| Compound | System | Method | Remark | Activation barrier from the separately adsorbed reactants [eV] |
|---|---|---|---|---|
| surface reaction of acac ligands with adsorbed HCOOH to adsorbed Hacac and HCOO on Rh(211) | Hacac: acetylacetone (enol), acac: acetylacetonate | optB88-vdW//rev-vdW-DF2 | the same calculation in rev-vdW-DF2 missed its lab check; the saddle has no imaginary mode on a rigid slab; the barrier may be too low, as DFT didn't follow the whole path; the saddle is mainly another motion than the bond's breaking | 0.12 |
| elementary step CHCC* + O* → CCC* + OH* on Mo(111) | - | rev-vdW-DF2 | this method missed its lab check | 1.62 |
| reaction of adsorbed cyclo[CCCH$_2$CH$_2$CHCHCH$_2$CH] with adsorbed O to adsorbed cyclo[CCCH$_2$CH$_2$CCHCH$_2$CH] and OH on Ru(0001) | - | r2SCAN+rVV10//rev-vdW-DF2 | the same calculation in rev-vdW-DF2 missed its lab check | 1.54 |
| elementary step CH$_2$CC* + O* → CHCC* + OH* on Ir(211) | - | r2SCAN+rVV10//rev-vdW-DF2 | the same calculation in rev-vdW-DF2 missed its lab check | 2.22 |